Q: What does r2SCAN give for BaMn2Sn2 (I4/mmm)?
A: The Ba-5d N(E_F) per eV per Ba atom is 0.12, the Mn-3d N(E_F) per eV per Mn atom is 0.15, the Sn-5s N(E_F) per eV per Sn atom is 0.005 and the Sn-5p N(E_F) per eV per Sn atom is 0.11.